First-principles data

r2SCAN+rVV10 run on perovskite BaZrO3 with 1 Bi for Ba and 1 Li for Ba in 8 formula units, lowest arrangement found, stress-free, space group P4mm, pseudocubic axes a ≤ b ≤ c (remark: this method missed its lab check; the cell is polar, so this may be a frozen ferroelectric's response) finished: soft-mode frequency ωs in the a direction = 122 cm-1, frequency of the b-polarised soft phonon = 122 cm-1, frequency of the c-polarised soft phonon = 216 cm-1, soft-mode fraction of the ionic dielectric constant along a = 0.13, soft-mode fraction of the ionic dielectric constant along b = 0.13, relative contribution of the soft mode to the lattice dielectric constant along c = 0.24
r2SCAN+rVV10 run on Sc,H-codoped polar orthorhombic HfO2 (Pca2₁) with Sc on 6.25% of cation sites and H on 3.12% of anion sites, stress-free, Hf30Sc2O62H2 SQS supercell, one configuration (remark: not checked against measurements) finished: theoretical E_gap (counting any defect levels) = 4.8 eV
r2SCAN+rVV10 run on CF2 adsorbed on GaAs(100)-(2×2), ending in As dimers with one H each, coverage 0.78 per nm², reacted: its C on 2 As, inserted into a surface bond, and in the surface 1 As-As bond opened (remark: not checked against measurements; other products may be lower) finished: reaction energy for chemisorption from the gas, with reaction at the surface (negative = exothermic) = -1.99 eV
HSE06-D3(BJ)//r2SCAN+rVV10 with a CCSD(T) cluster correction run on α-cristobalite SiO2(101) with 4.9 single silanols per nm², etch step (*O)3SiBr + HCl(g) → (*O)2SiBrCl + *OH (HCl breaking the Si-O back bond), 1.63 nm² cell (remark: not checked against measurements) finished: E_ads = E(surface + reactant) − E(surface) − E(reactant) = -0.47 eV
rev-vdW-DF2 run on transition state for F diffusion into Al-terminated RuAl(100), the least strongly bound of 5.6 F/nm² adsorbed atoms (4 per cell), the others staying on the surface, on the path between its preferred site in the top 2.15 Å and its preferred site 2.15 to 4.3 Å below the surface (remark: rough, as the saddle is mainly a motion of other atoms; the saddle leads to a state with another adatom moved) finished: vibrational wavenumber of F in the frozen host (lower of two modes normal to the path) = 267 cm-1, frequency ν of the stiffer of the two F vibrations perpendicular to the diffusion path, host held fixed = 392 cm-1
PBEsol on HSE06 geometries run on monoclinic ZrO2, germanium–carbon defect pair (GeZr–CO), charge +1, spin 1/2, on the O site with 4 Zr at a mean 2.21 Å, about C1 symmetry, nucleus: O with 3 Zr at 2.09 to 2.18 Å, 2.73 Å from the atom with the most spin (remark: this charge is never the stable one) finished: ¹⁷O Fermi contact term = -9.30 MHz, electron–nuclear dipolar coupling constant T for ¹⁷O (A∥ = A_iso + 2T) = -3.33 MHz, nuclear quadrupole coupling constant of ¹⁷O = -1.18 MHz, net spin within the atom's Voronoi cell = 0.023 electrons
r2SCAN ΔSCF on r2SCAN+rVV10 geometries run on bare Co(0001) surface, surface Co atom (bonded to 9 Co, and to Cl and Ge of the adsorbate; 0.1 Å above the adsorbate-free surface's top heavy atom; one of 2 alike) beside reacted GeCl4 (split into Ge (on Co) and 4 × Cl (on Co)), 1.19 nm⁻² coverage (remark: its lab check passed, but had no case like this; other products may be lower; about the mean of a spin-split line) finished: EB(Co 2p3/2) − EB(substrate Co 2p3/2) = -0.15 eV, Co 2p3/2 BE shift from the substrate line (initial-state part only) = -0.16 eV, Co 2p3/2 final-state shift vs. the substrate line = 0.01 eV
r2SCAN+rVV10 run on supported Co_6 cluster on a single layer of MoTe2, energetically preferred flat adsorption geometry (remark: the flat form isn't level) finished: shortest Co-Co internuclear distance in the cluster = 2.28 Å, nearest-neighbour distance to surface Te = 2.46 Å, cluster charge by Bader (QTAIM) partitioning = 0.33 e, cluster net spin magnetic moment from Hirshfeld analysis = 11.7 μB, energy to detach the cluster from the support with its shape held frozen (positive if bound) = 4.45 eV
HSE06 hybrid DFT run on α-Al2O3, zinc–yttrium defect pair (ZnAl–YAl), charge +2, spin 3/2, about C1 symmetry, nucleus: Al with 6 O at 1.83 to 2.00 Å, 1.91 Å from the atom with the most spin (remark: the ground state is unsure; the isotropic part lacks core polarization) finished: isotropic hyperfine parameter a for ²⁷Al = -8.34 MHz, ²⁷Al dipolar hyperfine coupling b (A∥ = a_iso + 2b) = 0.38 MHz
B3LYP-D4/C-PCM run on Ga2O3 model cluster GaCl2(H2O)-OGa(OH)2(H2O) at the first transition state of its gallium–oxygen bond cleavage by HF in aqueous medium, 3 further explicit waters, etchant at 1 mol/L, a path on which the metal first binds the new group; at this point: Ga-F forms finished: Ga-O bond distance (bond to the leaving group) = 1.899 Å, imaginary frequency magnitude = 105 cm-1, Ga···F distance for the bond being formed = 2.561 Å, attack angle relative to the bond to the leaving group = 77 °
rev-vdW-DF2 run on Al(dmap)Cl adsorbed on Al/Cu-terminated θ-CuAl2(101), dmap: 1-dimethylamino-2-propoxide finished: net charge of the adsorbed species by Bader analysis = 0.26 e, ΔΦ (after minus before adsorption) at one adsorbate per 1.41 nm² = -1.25 eV, wavenumber of the stiffest harmonic adsorbate mode = 3057 cm-1
GGA-PBEsol run on polar orthorhombic (Pca21) HfO2 with Sc on 6.25% of the cation sites and V on 6.25% of the cation sites, stress-free, one quasi-random Hf28Sc2V2O64 cell, uniform polarization reversal with the polar and spacer layers swapping roles (remark: not checked against measurements) finished: end-point energy difference of the switching path (final minus initial) at fixed dopant arrangement = -3.6 meV per formula unit, Ps = ΔP/2 along the c axis = 47.5 μC cm⁻²
PBE0-D3(BJ)//ωB97X-D3(BJ) run on the gas-phase protolysis Al(CH3O)Cl2 + CH3OH → Al(CH3O)2Cl + HCl finished: enthalpy change of the reaction at 298 K = 24.2 kJ/mol
r2SCAN meta-GGA run on NiAl [Pm-3m], hafnium diffusion via vacancies, Hf substituting for Ni together with an Ni vacancy as the initial state, whose lowest-energy solute-vacancy complex places Hf on an Al site finished: Bader charge of Hf in the lowest-energy configuration = 1.43 e, magnetic moment of the hafnium atom in the minimum-energy configuration = 0 μB, relaxation volume in the lowest-energy state = 12.1 Å3, closest Hf-Ni contact in the lowest-energy structure = 2.52 Å, closest Hf-Al contact in the lowest-energy structure = 2.74 Å
r2SCAN+rVV10 with HSE06 band edges run on α-GeSe, gold-on-germanium substitution (AuGe) (remark: spin-orbit coupling matters here, and is left out; less sure for a partly filled d or f shell; may be too deep; only probably shallow; this method missed its lab check) finished: (0/−) level relative to the valence band maximum = 0.06 eV, (0/−) level's depth below the conduction band minimum = 1.30 eV
HSE06 hybrid DFT run on Zn2SnO4 [P4122], lithium-on-zinc substitution (LiZn), 4a site, CN = 6 (O), d_avg = 2.12 Å finished: shortest Li–O bond length, q = +1 = 1.94 Å, Li off-site displacement, q = +1 = 0.30 Å, shortest Li–O bond length, q = -1 = 2.04 Å, Li off-site displacement, q = -1 = 0.03 Å
DLPNO-CCSD(T)/CBS//B3LYP-D4 plus ωB97M-V/SMD solvation run on Si-N bond breaking by H2O (aqueous, Si3N4 cluster model SiF3-NHSiH3), 2 additional explicit water molecules, pure water, associative mechanism (remark: this method missed its lab check) finished: Int3 adduct free energy vs. free reactants (25 °C) = 30.1 kJ/mol, ΔG_TS4 relative to the sum of the isolated reactants (H transfer, T = 25 °C) = 37.8 kJ/mol, Gibbs free energy of the fourth intermediate (adduct) relative to the separated reactants at 25 °C = -12.9 kJ/mol, G(product complex) − G(separated reactants) at 25 °C = -36.6 kJ/mol
r2SCAN meta-GGA run on vacancy-compensated Ba-doped Pca2₁ HfO2, Ba on 6.25% of cation sites and vacancies on 3.12% of O sites, +2% biaxially strained (001) film, disorder represented by a single Hf30Ba2O62 SQS, concerted polarization flip via Pbcm as the oxygens pass between cations from one side of their plane to the other (remark: the same calculation in r2SCAN+rVV10 missed its lab check; real films switch at far lower fields) finished: intrinsic coercive field from the maximum slope of the switching path, forward = 18.2 MV/cm, intrinsic coercive field from max. dE/dP along the path, backward switching = 18.2 MV/cm
ωB97M-V/SMD//B3LYP-D4 with 12 explicit outer waters run on dissociation of aqueous [Ca(C2O4)(H2O)6] into H⁺ and [Ca(C2O4)(OH)(H2O)5]⁻, ligand, in any protonation state: oxalate (remark: this method missed its lab check; the method's mean absolute error on like measurements is 1.6 log units) finished: acid dissociation exponent at 25 °C = 15.2, standard reaction free energy ΔG° at 25 °C = 86.6 kJ/mol
PBEsol ΔSCF on HSE06 geometries run on nitrided SiO2 on 4H-SiC(11-20), Si atom (bonded to 4 C at 1.88 to 1.91 Å; 4.2 Å from the defect's centre; 5.3 Å into the 4H-SiC from the interface) at interstitial H (charge +1; 1.9 Å into the 4H-SiC from the interface) in a stack (remark: atoms' shifts narrowly missed their lab check; one small model of the interface; the frozen core made Si's shifts 12% too large in test molecules) finished: Si 2p core-level shift relative to the same atom in the defect-free structure = 0.37 eV, Si 2p chemical shift due to initial-state effects, relative to the same atom in the defect-free system = 0.37 eV, final-state relaxation contribution to the Si 2p BE shift vs. the same atom with no defect = 0.00 eV
PW6B95-D3(BJ)//ωB97X-D3(BJ) run on IrCl(CO)3 + SiH2Cl2 → IrH(SiHCl2)Cl(CO)3 (gas phase, oxidative addition) (remark: the same calculation in ωB97M-V missed its lab check on activation energies) finished: singlet TS enthalpy relative to isolated reactants (T = 298 K) = 20.1 kJ/mol
rev-vdW-DF2 run on otherwise H-covered Si(001)-2×1, band of the antisymmetric deformation of GeH3 bonded to Ge (mixed with the antisymmetric deformation of GeH3 bonded to Si; 2 modes per cell) at the reacting site after the step Ge2H6(g) → GeH3* + GeH3* (at the two atoms of one dimer (bare Si and bare Ge)), 2.4 nm² cell (remark: the product may have lower forms) finished: intensity-weighted ⟨ν̃_harm⟩ = 846 cm-1
rev-vdW-DF2 run on adsorbed (CH3)2NNH2 splitting into adsorbed N(CH3)2 and NH2 on Rh(111) predosed with 1.9 (EtCp) per nm², supercell area of 1.57 nm² (remark: this method missed its lab check on clean surfaces' barriers) finished: activation barrier relative to the adsorbed reactant = 0.30 eV
PBEsol with a finer k-mesh on r2SCAN+rVV10 geometries run on a shorted capacitor of wurtzite ZnO (0001) between V-ended VN(111) electrodes, 8 cation planes thick, rock-salt VN strained to fit the film, single domain (remark: the same calculation in HSE06 missed its lab check; an electrode reconstructed; an interface reacted; carriers spilled into the film in r2SCAN+rVV10, so barriers and fields reflect a pinned band edge, not the interface) finished: electron SBH at the interface on the tail side of the polarization vector = -1.10 eV, Schottky barrier for electrons ΦBn (P toward the contact) = -0.13 eV, hole injection barrier at the electrode from which the polarization points away = 1.80 eV, φBp at the interface where P points from the film into the electrode = 0.84 eV
r2SCAN meta-GGA run on vacant oxygen site near the boundary between amorphous Al2O3 and the (-201) face of β-phase Ga2O3, d = 3.1 Å from interface 1 into a-Al2O3, local coordination 3 × Al (remark: one site in one model; one charge is only metastable; the same calculation in HSE06 missed its lab check) finished: (+1/0) CTL referenced to the VBM of β-Ga2O3 = 3.48 eV
rev-vdW-DF2 run on decomposition SiH3CH3* → CH3* + SiH3* at 0.6 iPr-dad nm⁻² precoverage on Ni/Si-terminated NiSi(111), 1.54 nm² cell, iPr-dad: 1,4-diisopropyl-1,4-diazabutadiene (remark: this method missed its lab check on clean surfaces' barriers; a lower path, on which other bonds change too, may exist; the clean surface was searched harder than the layer; the clean surface's cell may differ in width; it binds differently on the clean surface) finished: change in transition-state energy from the clean surface, with both energies relative to the gas = 0.40 eV
PBEsol on r2SCAN geometries run on Hf [P63/mmc], silicon impurity atoms dissolved (remark: the same calculation in r2SCAN missed its lab check on differences between solutes) finished: equilibrium Ea for diffusion via vacancies, from the ground-state site = 3.36 eV
HSE06 on r2SCAN+rVV10 geometries run on indium-doped HfO2, monoclinic P21/c polymorph, 6.25% cation-site substitution, 1.56% of O sites vacant as compensation, 0% biaxial strain relative to the polar phase's (111) plane, lowest-energy orientation for this phase, one Hf30In2O63 SQS cell (remark: not checked against measurements; the monoclinic phase is strongly distorted) finished: theoretical E_gap (counting any defect levels) = 5.1 eV
HSE06 on r2SCAN geometries run on a-In-Ga-O (cation ratio In:Ga = 3:1), O atom (bonded to 3 In at 2.12 to 2.21 Å), undefected host, quenched structure no. 8 (remark: such values missed their lab check; a learned potential made the glass; the sign means little, as η is near 1) finished: ¹⁷O quadrupole coupling C_Q (eQV_zz/h) = 2.09 MHz
DD-r2SCAN run on Ge-I, substitutional rhenium (ReGe), most stable configuration of each charge state finished: lowest principal elastic dipole moment at charge 0 (positive sign: defect expands the lattice) = -0.1 eV, middle principal value of the elastic dipole tensor Pij at q = 0 (positive = expands the crystal) = -0.1 eV, largest principal value of the elastic dipole tensor in charge state 0 (positive for lattice expansion) = 0.9 eV
r2SCAN+rVV10 on rescaled rev-vdW-DF2 geometries run on Sc-terminated ScSi(010) with one Si atom replaced by Sc at a depth of 2.1 Å, axes c < a < b, Sc relaxes off the site (remark: the same calculation in rev-vdW-DF2 missed its lab check on pure metals; a host atom moved far off its site) finished: reaction energy ΔE for host + Sc(s) → Sc-substituted host + Si(s) = 2.99 eV
harmonic transition-state theory on RPBE//rev-vdW-DF2 run on the reaction IrF6* → IrF5* + F* on Al/Ir-terminated IrAl(110) precovered with 3.9 C2H5 per nm², 1.02 nm² cell (remark: may be too fast, as any rise to the separated fragments isn't counted) finished: decadic logarithm of the forward rate coefficient in s⁻¹ at 200 °C = 12.4, decadic logarithm of the forward rate coefficient in s⁻¹ at 300 °C = 12.4, decadic logarithm of the forward rate coefficient in s⁻¹ at 400 °C = 12.5, base-10 logarithm of the reaction probability per incident gas molecule at 300 °C, if not blocked by the layer = 0.0